trigonal Au-In-Sn compound Au4In3Sn3 [No. 156], substitutional Cu impurity at the Au site (Cu_Au) (site 1 of 4), substituted fraction x = 1/12 | PBEsol | N(E) within ~0.4 eV of E_F: 0.356 states/eV per atom
SnGe2 [Cm], As substituting for Ge (site 6 of 8), 1 in 24 | rMS-RPBEl | N(E) within ~0.4 eV of E_F: 0.177 states/eV per atom
hexagonal BiC2GeTi4 [No. 187] | HSE06 | N(E) within ~0.4 eV of E_F: 0.475 states/eV per atom
hexagonal francium arsenide (Fr3As) [No. 194] | HISS (remark: doubtful: the average over energy may be far from the value at the Fermi level itself, and can even change the other way) | N(E) within ~0.4 eV of E_F: 0.616 states/eV per atom
triclinic titanium tin selenide (TiSnSe4) [No. 2], substitutional In impurity at the Sn site (In_Sn), substituted fraction x = 1/4 | optB88-vdW | N(E) within ~0.4 eV of E_F: 0.416 states/eV per atom
monoclinic zirconium manganese antimonide (Zr10MnSb5) [No. 5], neutral Zr-site vacancy (V_Zr) (15-fold site), 32-atom host supercell | r2SCAN | N(E) within ~0.4 eV of E_F: 0.776 states/eV per atom | spin polarization P close to the Fermi level: 1.19 % | total magnetization of the cell: 6.089 μ_B | largest on-site spin moment: 3.744 μ_B
L12 CrPt3, substitutional Hf impurity at the Cr site (Hf_Cr), substituted fraction x = 1/8 | HISS | N(E) within ~0.4 eV of E_F: 0.568 states/eV per atom | spin polarization P close to the Fermi level: 50.27 % | total magnetization of the cell: 17.01 μ_B | largest on-site spin moment: 3.599 μ_B
ordered PdTeSe0.5S0.5, 2D form | r2SCAN | N(E) within ~0.4 eV of E_F: 0.408 states/eV per atom
monoclinic ordered MgHf0.5Zr1.5N3 [No. 12] | r2SCAN | N(E) within ~0.4 eV of E_F: 0.215 states/eV per atom
monoclinic PtSTe [No. 6] | r2SCAN+D3(BJ) | N(E) within ~0.4 eV of E_F: 0.295 states/eV per atom
orthorhombic Ni-Ag-In-Bi compound Ni6AgIn4Bi [No. 44], substitutional Au impurity at the Ni site (Au_Ni) (site 1 of 2), substituted fraction x = 1/18 | optB86b-vdW | N(E) within ~0.4 eV of E_F: 0.542 states/eV per atom
trigonal Y-Sc-Cu compound YScCu [No. 157], neutral Sc-site vacancy (V_Sc), 27-atom host supercell | PBEsol | N(E) within ~0.4 eV of E_F: 0.970 states/eV per atom
tetragonal Mn-Pt-Cu compound MnPtCu2 [No. 139], substitutional Ga impurity at the Cu site (Ga_Cu), dopant: Ga, 6.25% | r2SCAN | N(E) within ~0.4 eV of E_F: 0.330 states/eV per atom | spin polarization P close to the Fermi level: -15.58 % | total magnetization of the cell: 34.09 μ_B | largest on-site spin moment: 4.052 μ_B
tetragonal Sc-Rh-Zn-Ga compound Sc2Rh4ZnGa [No. 123], neutral antisite Rh on the Ga sublattice (Rh_Ga), 32-atom host supercell | HSE06 | N(E) within ~0.4 eV of E_F: 0.342 states/eV per atom
monoclinic Sc-Pt-Zn compound Sc3Pt2Zn9 [No. 12] | r2SCAN+SOC | N(E) within ~0.4 eV of E_F: 0.443 states/eV per atom
monoclinic ordered InAs0.2Sb0.8 [No. 12], neutral Sb-site vacancy (V_Sb) (site 2 of 2), 30-atom host supercell | SOGGA | N(E) within ~0.4 eV of E_F: 0.518 states/eV per atom
C15 Cr2Nb, substitutional Pt impurity at the Nb site (Pt_Nb), substituted fraction x = 1/8 | vdW-DF-cx | N(E) within ~0.4 eV of E_F: 1.103 states/eV per atom
BaNbP2O8 [P-3m1], Si substituting for P, 25% Si | HSE06 | N(E) within ~0.4 eV of E_F: 0.194 states/eV per atom
monoclinic BrS5Sn3Te2Zr [No. 8], long dopant–dopant distance | PBEsol | N(E) within ~0.4 eV of E_F: 0.281 states/eV per atom | E_int of the pair (< 0 for attraction): 0.049 eV
Ga6NSb2PAs2 [Pm] | r2SCAN | N(E) within ~0.4 eV of E_F: 0.114 states/eV per atom
CaYPd6 [P-6m2], neutral Ca-on-Pd antisite (site 2 of 2), 24-atom cell | HSE06 | N(E) within ~0.4 eV of E_F: 0.228 states/eV per atom
NbIn [I4/mmm], Tl substituting for In, 1 in 12 | PBEsol | N(E) within ~0.4 eV of E_F: 0.629 states/eV per atom
trigonal Hf2S4Te2Zr [No. 156], neutral Zr-site vacancy (V_Zr), 36-atom host supercell | rVV10 | N(E) within ~0.4 eV of E_F: 0.245 states/eV per atom
tetragonal zirconium lead oxide (Zr6Pb2O) [No. 128], neutral Zr-site vacancy (V_Zr) (site 1 of 2), 36-atom host supercell | HSE06 | N(E) within ~0.4 eV of E_F: 0.572 states/eV per atom